When A15 Zr3Au (space group Pm-3n) is calculated with GGA-PBEsol (remark: without LO-TO splitting), the ω_max(Γ) is 242 cm^-1.
When Co4 Ge1 Si3 (space group R3, no. 146) (pressure: 16 GPa) is calculated with DFT-LDA (remark: without LO-TO splitting), the ω_max(Γ) is 477 cm^-1.
We ran EAM (force field) on NiAuCuAl (space group F-43m) (remark: without LO-TO splitting) and found that its ω_max(Γ) is 250 cm^-1.
We ran DFT-LDA on Na3Cl2I (space group P-3m1) (+2.4% biaxial strain in the (0001) plane) (remark: without LO-TO splitting) and found that its ω_max(Γ) is 214 cm^-1.